{"compound": "Ni2CoFeMn2", "space_group": "#156", "method": "DFT (r2SCAN)", "density of states within about 0.2 eV of the Fermi level [states/eV per atom]": 0.658, "spin polarisation near the Fermi level [%]": -55.64, "largest spin moment on one atom [μB]": 3.627}
{"compound": "MnMg6As2", "space_group": "#189", "system": "under uniaxial strain of +1.5% in the [0001] direction, other dimensions fixed", "method": "TPSS", "density of states within about 0.2 eV of the Fermi level [states/eV per atom]": 0.545, "spin polarisation near the Fermi level [%]": -57.86, "largest spin moment on one atom [μB]": 3.613}
{"compound": "delta′-NbN", "space_group": "P63/mmc", "system": "at 1.5 GPa, started as NiAs type", "method": "hybrid DFT (HSE06)", "density of states within about 0.2 eV of the Fermi level [states/eV per atom]": 0.193, "mean Fermi velocity [10⁵ m/s]": 5.594}
{"compound": "Li8Cu", "space_group": "I4/mmm", "method": "DFT (r2SCAN)", "density of states within about 0.2 eV of the Fermi level [states/eV per atom]": 0.433}
{"compound": "Ti6CoPd", "space_group": "I4/mmm", "method": "r2SCAN+rVV10", "density of states within about 0.2 eV of the Fermi level [states/eV per atom]": 1.124}
{"compound": "Nb", "method": "MS1", "density of states within about 0.2 eV of the Fermi level [states/eV per atom]": 1.522, "mean Fermi velocity [10⁵ m/s]": 5.642}
{"compound": "ZnCu2Si2", "space_group": "#12", "system": "ε_biax = +1% in the (001) plane", "method": "r2SCAN+D4", "density of states within about 0.2 eV of the Fermi level [states/eV per atom]": 0.292}
{"compound": "NbW4Mo", "space_group": "C2/m", "method": "DFT (r2SCAN)", "density of states within about 0.2 eV of the Fermi level [states/eV per atom]": 0.377, "shear modulus (Hill average) [GPa]": 140.5, "Young's modulus (Hill average) [GPa]": 362.4, "Poisson's ratio (Hill average)": 0.290, "longitudinal speed of sound in a polycrystal [km/s]": 5.474, "transverse speed of sound in a polycrystal [km/s]": 2.978}